Simulation summary

Crystal, Case, Method, Remark, Nuclear quadrupole coupling constant C_Q of ¹⁷O [MHz], Quadrupole asymmetry parameter η
low-density amorphous InGaZnO4 (5.24 g/cm³), "O atom (bonded to 3 Zn; 3.00 Å from the defect) at an O vacancy holding one H (charge -1; as H on metal; the missing O was bonded to 1 In and 2 Zn; nearest metals In at 1.7 Å, Zn at 1.8 Å, Zn at 1.9 Å, Zn at 2.5 Å and Zn at 3.2 Å)", r²SCAN, "such values missed their lab check; a learned potential made the glass; metals trap two of the electrons, and in HSE06 such forms are almost never as stable as charge +1", 3.98, 0.31